Calculated properties

* RuMoCr [Imma]: HSE06 formation energy per atom 0.57 eV/atom